Calculated properties

Crystal	Space group	Case	Theory	Remark	Substitution energy [eV]
rutile GeO2	P4_2/mnm	Ir-on-Ge substitution, 1 in 16	HSE06	-	3.09
Si5GeSn4	C2	Pb substituting for Si (site 5 of 5), 1 in 15	PET-OMAD-S (machine-learned potential)	-	0.44
Y-Ni-Cu compound YNi3Cu2	P6/mmm	Co-on-Ni substitution, 1 in 18	r2SCAN	doubtful	0.43
Y-Ru-Sn compound YRu4Sn6	I-42m	In-on-Sn substitution (site 1 of 2), 1 in 18	r²SCAN+D3(BJ)	-	0.79
Cl6HOs	C2/m	Mn-on-Os substitution, 1 in 4	rVV10	-	-1.47
titanium tantalum carbide (Ti3TaC)	C2/m	F-on-C substitution, 1 in 6	PET-MAD-S 1.6 (machine-learned potential)	-	-1.92
Mg3TiRh4	P4/mmm	Fe substituting for Rh, 1 in 16	PET-OMat-S (machine-learned potential)	-	1.84
nickel gold oxide (Ni3AuO)	Pm-3m	Cl-on-O substitution, 1 in 7	SOGGA	doubtful: it includes the strain energy of another functional's geometry	2.73
chalcopyrite AgAlS2	I-42d	In-on-Ag substitution, 1 in 8	LDA	doubtful: it includes the strain energy of another functional's geometry	1.26
L12 Cu3Pt	-	Pb-on-Cu substitution, 1 in 24	rMS-RPBEl	doubtful: it includes the strain energy of another functional's geometry	0.54
baddeleyite-type NOTa	-	Sb-on-N substitution, 1 in 16	r²SCAN+SOC	doubtful: it includes the strain energy of another functional's geometry	9.71
γ-MnP4	-	Ru-on-Mn substitution (site 2 of 2), 1 in 8	PBEsol	-	0.34
AlCNb2 MAX phase	P6_3/mmc	Pd-on-Nb substitution, 1 in 16	PET-OMat-S (machine-learned potential)	-	1.80
GeLa8P3Te4	R-3m	S-on-Te substitution (site 1 of 2), 1 in 8	r2SCAN	-	-0.80
HfSnGe2O8	Pm	S substituting for O (site 6 of 8), 1 in 32	HSE06	doubtful: it includes the strain energy of another functional's geometry	4.08
cerium cobalt germanide (CeCoGe3)	I4mm	Zr-on-Ce substitution, 1 in 5	PBEsol	-	1.56
beta-GaSe	P63/mmc	Li substituting for Ga, 1 in 16	LDA	doubtful: it includes the strain energy of another functional's geometry	0.56
yttrium gold oxide (YAuO2)	P6_3/mmc	Al-on-Y substitution, 1 in 8	PBEsol	-	2.63
niobium telluride (Nb5Te4)	I4/m	Ga-on-Nb substitution (12-fold site), 1 in 25	vdW-DF2	doubtful: it includes the strain energy of another functional's geometry	-3.68
CaZn3Al	I4mm	Ni substituting for Zn (4-fold site), 1 in 15	r²SCAN+rVV10	-	0.04
orthorhombic Cu2Se4SiZn	-	B-on-Zn substitution, 1 in 4	r²SCAN+D3(BJ)-ATM	doubtful: it includes the strain energy of another functional's geometry	3.48
tantalum niobium nitride (Ta2NbN3)	P-6	W-on-Nb substitution, 1 in 6	PBEsol	-	2.49
güggenite (Cu2MgO3)	-	F-on-O substitution (4-fold site), 1 in 24	PBEsol	-	-0.55
O5SiSr3	P4/ncc	Ca-on-Sr substitution (6-fold site), 1 in 12	HSE06	-	-0.16
Y3Sc2In2N7	Imm2	Cd substituting for In (site 2 of 2), 1 in 4	PET-MAD-S 1.6+D3(BJ) (machine-learned potential)	-	1.38
Y2In3	Fdd2	Cd substituting for In (11-fold site), 1 in 18	r2SCAN	-	0.37
ordered In0.5Ga0.5As0.375Sb0.625	Pmm2	S-on-As substitution (site 3 of 3), 1 in 6	PBEsol	doubtful	-0.17
Ag-In compound Ag5In	R32	Ga-on-In substitution, 1 in 4	r2SCAN	-	0.28
B8 MgTe	-	P-on-Mg substitution, 1 in 24	r2SCAN	-	4.24
ordered Ga0.875Al0.125As	Cmm2	Ge-on-As substitution (site 1 of 4), 1 in 16	PBEsol	doubtful	1.04
manganese telluride (MnTe2)	P-3m1	Al-on-Mn substitution, 1 in 9	LDA	doubtful: it includes the strain energy of another functional's geometry	-0.83
Cd2H2O6S	C2/c	Ga-on-Cd substitution, 1 in 8	r2SCAN	-	1.08